ωB97X-D3(BJ) run on gaseous Sn(acac)⁺, singlet, cation of: (acetylacetonato)tin finished: distance between the central Sn atom and a coordinating O atom = 2.037 Å, O–Sn–O interatomic angle = 86 °
B3LYP-D4/C-PCM run on the third intermediate in the aqueous cleavage of the Sn-O bond of Sn(CH3)(OH)2-OSn(OH)2CH3 (a cluster model of a tin-oxo resist) by HF2⁻, 3 further explicit waters, etchant at 1 mol/L, a path on which the metal first binds the new group; at this point: with the bond whole and a new group other than water on the metal finished: Sn–O_LG distance (LG: leaving group) = 2.035 Å
B3LYP-D4/C-PCM run on intermediate in the aqueous cleavage of the Sn-O bond of Sn(CH3)(OH)2-OSn(OH)2CH3 (a cluster model of a tin-oxo resist) by Cl⁻, 3 further explicit waters, etchant at 1 mol/L, a path on which the metal first binds the new group; at this point: with the bond whole and a new group other than water on the metal finished: Sn–O_LG distance (LG: leaving group) = 2.172 Å, length of the new Sn-Cl bond = 2.543 Å, angle of the new bond relative to the bond to the leaving group = 168 °
B3LYP-D4/C-PCM run on the second intermediate in the aqueous cleavage of the Sn-O bond of Sn(OH)3-OSi(OH)3 (a cluster model of a silicate of Sn) by F⁻, 3 further explicit waters, etchant at 1 mol/L, a path on which the metal first binds the new group; at this point: with the bond whole and a new group other than water on the metal finished: Sn–O_LG distance (LG: leaving group) = 2.325 Å, length of the new Sn-F bond = 2.028 Å, angle of the new bond relative to the bond to the leaving group = 179 °
PBE0-D3(BJ) run on gaseous Sn(dmap)2, dmap: 1-dimethylamino-2-propoxo finished: distance from the central Sn to the ligand O atom = 2.058 Å, distance from the central Sn to the ligand N atom = 2.493 Å, IAO charge on the central Sn = 0.79 e, net Bader charge on the Sn center = 1.29 e
B3LYP-D4/C-PCM run on second transition state in the aqueous cleavage of the Sn-O bond of Sn(OH)3-OSn(OH)2CH3 (a cluster model of a tin-oxo resist) by HF2⁻, 3 further explicit waters, etchant at 1 mol/L, a path on which the metal first binds the new group; at this point: Sn-O breaks finished: Sn–O_LG distance (LG: leaving group) = 2.937 Å, absolute value of the imaginary frequency = 90 cm^-1
B3LYP-D4/C-PCM run on third transition state in the aqueous cleavage of the Sn-O bond of Sn(OH)3-OGa(OH)2(H2O) (a cluster model of an oxide of In, Ga, Zn or Sn, such as IGZO or ITO) by HF with H3O⁺, 3 further explicit waters, etchant at 1 mol/L, its parts already together, a path on which the metal first binds the new group; at this point: Sn-O breaks finished: Sn–O_LG distance (LG: leaving group) = 3.301 Å, absolute value of the imaginary frequency = 94 cm^-1
B3LYP-D4/C-PCM run on third intermediate in the aqueous cleavage of the Sn-O bond of Sn(OH)3-OSn(OH)3 (a cluster model of SnO2) by HF2⁻, 1 further explicit water, etchant at 1 mol/L, a path on which the metal first binds the new group; at this point: with the bond whole and a new group other than water on the metal finished: Sn–O_LG distance (LG: leaving group) = 2.113 Å
B3LYP-D4/C-PCM run on third transition state in the aqueous cleavage of the Sn-O bond of Sn(OH)2F-OSn(OH)3 (a cluster model of SnO2) by HF with H3O⁺, 3 further explicit waters, etchant at 1 mol/L, its parts already together, a path on which the metal first binds the new group; at this point: Sn-O breaks finished: Sn–O_LG distance (LG: leaving group) = 2.914 Å, absolute value of the imaginary frequency = 107 cm^-1
B3LYP-D4/C-PCM run on third intermediate in the aqueous cleavage of the Sn-O bond of Sn(CH3)(OH)2-OSn(OH)2CH3 (a cluster model of a tin-oxo resist) by HF2⁻ with NH4⁺, 3 further explicit waters, etchant at 1 mol/L, its parts already together, a path on which the metal first binds the new group; at this point: with the bond whole and a new group other than water on the metal finished: Sn–O_LG distance (LG: leaving group) = 2.235 Å
B3LYP-D4/C-PCM run on second intermediate in the aqueous cleavage of the Sn-O bond of Sn(OH)3-OZn(OH)(H2O)2 (a cluster model of an oxide of In, Ga, Zn or Sn, such as IGZO or ITO) by HF with H3O⁺, 3 further explicit waters, etchant at 1 mol/L, its parts already together, a path on which the metal first binds the new group; at this point: with the bond whole and a new group other than water on the metal finished: Sn–O_LG distance (LG: leaving group) = 2.447 Å, length of the new Sn-F bond = 2.012 Å, angle of the new bond relative to the bond to the leaving group = 179 °
B3LYP-D4/C-PCM run on second transition state in the aqueous cleavage of the Sn-O bond of Sn(OH)3-OSi(OH)3 (a cluster model of a silicate of Sn) by HCl, 3 further explicit waters, etchant at 1 mol/L, its parts already together, a path on which the metal first binds the new group; at this point: 2 H transfers finished: Sn–O_LG distance (LG: leaving group) = 2.171 Å, absolute value of the imaginary frequency = 567 cm^-1
B3LYP-D4/C-PCM run on first transition state in the aqueous cleavage of the Sn-O bond of Sn(OH)3-OSi(OH)3 (a cluster model of a silicate of Sn) by HF2⁻, 3 further explicit waters, etchant at 1 mol/L, a path on which the metal first binds the new group; at this point: Sn-F forms finished: Sn–O_LG distance (LG: leaving group) = 1.976 Å, absolute value of the imaginary frequency = 76 cm^-1, incipient Sn–F bond length = 2.982 Å, angle between the forming bond and the leaving-group bond = 77 °
B3LYP-D4/C-PCM run on transition state in the aqueous cleavage of the Sn-O bond of Sn(OH)3-OGa(OH)2(H2O) (a cluster model of an oxide of In, Ga, Zn or Sn, such as IGZO or ITO) by water, 3 further explicit waters, in pure water, hydrolysis; at this point: Sn-O breaks finished: Sn–O_LG distance (LG: leaving group) = 3.054 Å, absolute value of the imaginary frequency = 96 cm^-1
B3LYP-D4/C-PCM run on reaction intermediate for Sn–O bond cleavage by F⁻ in Sn(OH)2F-OSn(OH)3 (SnO2 cluster model) in aqueous solution, 3 further explicit waters, etchant at 1 mol/L, a path on which the metal first binds the new group; at this point: with the bond whole and a new group other than water on the metal finished: Sn–O_LG distance (LG: leaving group) = 2.165 Å
B3LYP-D4/C-PCM run on transition state of the first step in aqueous-phase Sn-O cleavage of the SnO2 model compound Sn(OH)3-OSn(OH)3 by HF plus H3O⁺, 3 further explicit waters, etchant at 1 mol/L, its parts already together, a path on which the metal first binds the new group; at this point: Sn-F forms finished: Sn–O_LG distance (LG: leaving group) = 2.070 Å, absolute value of the imaginary frequency = 100 cm^-1, incipient Sn–F bond length = 3.031 Å, angle between the forming bond and the leaving-group bond = 77 °
ωB97X-D3(BJ) run on gaseous Sn(O)Me, name: methyloxotin finished: r(Sn-O) = 1.933 Å, r(Sn-C) = 2.180 Å, C–Sn–O angle = 95 °
ωB97X-D3(BJ) run on gaseous Sn(OEt)⁺, singlet, cation of: ethoxotin finished: r(Sn-O) = 1.854 Å
B3LYP-D4/C-PCM run on first reaction intermediate formed when the HF2⁻ ion cleaves the Sn-O bond of Sn(OH)3-OSn(OH)3 (a model cluster for SnO2) in aqueous solution, 1 further explicit water, etchant at 1 mol/L, a path on which the metal first binds the new group; at this point: with the bond whole and a new group other than water on the metal finished: Sn–O_LG distance (LG: leaving group) = 2.082 Å, length of the new Sn-F bond = 2.025 Å, angle of the new bond relative to the bond to the leaving group = 175 °
B3LYP-D4/C-PCM run on second intermediate in the aqueous cleavage of the Sn-O bond of Sn(OH)3-OSn(OH)2CH3 (a cluster model of a tin-oxo resist) by HF, 3 further explicit waters, etchant at 1 mol/L, a path on which the metal first binds the new group; at this point: with the bond whole and a new group other than water on the metal finished: Sn–O_LG distance (LG: leaving group) = 2.198 Å, length of the new Sn-F bond = 2.016 Å, angle of the new bond relative to the bond to the leaving group = 171 °
B3LYP-D4/C-PCM run on first transition state in the aqueous cleavage of the Sn-O bond of Sn(OH)3-OZn(OH)(H2O)2 (a cluster model of an oxide of In, Ga, Zn or Sn, such as IGZO or ITO) by HF2⁻, 3 further explicit waters, etchant at 1 mol/L, a path on which the metal first binds the new group; at this point: Sn-F forms finished: Sn–O_LG distance (LG: leaving group) = 2.113 Å, absolute value of the imaginary frequency = 101 cm^-1, incipient Sn–F bond length = 2.920 Å, angle between the forming bond and the leaving-group bond = 73 °
B3LYP-D4/C-PCM run on transition state 2 for aqueous-phase rupture of the Sn–O bond by F⁻ in a Sn(OH)2F-OSn(OH)3 cluster representing SnO2, 3 further explicit waters, etchant at 1 mol/L, a path on which the metal first binds the new group; at this point: Sn-O breaks finished: Sn–O_LG distance (LG: leaving group) = 3.119 Å, absolute value of the imaginary frequency = 59 cm^-1
B3LYP-D4/C-PCM run on transition state 2 for aqueous-phase rupture of the Sn–O bond by F⁻ in a Sn(OH)3-OSn(OH)3 cluster representing SnO2, 4 further explicit waters, etchant at 1 mol/L, a path on which the metal first binds the new group; at this point: 2 H transfers finished: Sn–O_LG distance (LG: leaving group) = 2.348 Å, absolute value of the imaginary frequency = 526 cm^-1
B3LYP-D4/C-PCM run on transition state in the aqueous cleavage of the Sn-O bond of Sn(OH)3-OZn(OH)(H2O)2 (a cluster model of an oxide of In, Ga, Zn or Sn, such as IGZO or ITO) by acid hydrolysis with H3O⁺, 3 further explicit waters, etchant at 1 mol/L, hydrolysis; at this point: Sn-O breaks finished: Sn–O_LG distance (LG: leaving group) = 3.076 Å, absolute value of the imaginary frequency = 113 cm^-1